{"compound": "Pb3Se4", "space_group": "C2/m, No. 12", "method": "GGA-PBEsol", "volume [Å3/atom]": 29}